Computed values

Crystal; Symmetry; System; Theory; Remark; Result
AgZnHgI5; P1, #1; -; r²SCAN; -; "directionally averaged hole effective mass (harmonic mean) 0.824 m0; frequency of the highest optical mode at Γ in the computed cell 197.4 cm⁻¹; AgHg2I5–AgZn2I5 mixing energy (P1 endmembers as reference) 0.669 meV/atom"
LaTiPt2Al; I-4m2, #119; -; PBEsol+SOC; doubtful: it includes the strain energy of another functional's geometry; heat of formation -0.97 eV atom⁻¹
PdIn2; Fm-3m, #225; -; r²SCAN+SOC; -; mean atomic volume 21.8 Å³ per atom
Sr3Ca3GeO8; C2/m, #12; +1.5% (001) biaxial strain; r²SCAN+D3(BJ); -; "ΔE vs. the undeformed cell 4.935 meV/atom; mean in-plane normal stress in the tension-positive convention 3.349 GPa"
NaBi2TaO6; R3, #146; -3% (10-10) biaxial strain; PBEsol; -; mean atomic volume 13.8 Å³ per atom
ordered TiGa0.5Al0.5; Fm-3m, #225; -; MACE-MPA-0 (machine-learned potential); -; mean atomic volume 16.4 Å³ per atom
BaCdH2O2F2; Pm, #6; -; r²SCAN+D3(BJ)-ATM; -; mean atomic volume 14.1 Å³ per atom
Y2Na2S2TeSe; Amm2, #38; -; HSE06; -; electron band mass 0.40 m0